First-principles data

CrVS3 (#163)
functional: DFT (r2SCAN)
maximum spin polarization of the current over all directions: 0.0 %
maximal altermagnetic spin-splitting energy: 0.00 eV
average altermagnetic spin splitting: 0.000 eV
energy by which the lowest altermagnetic ordering is favored over its best non-AM competitor: -6.1 meV per magnetic atom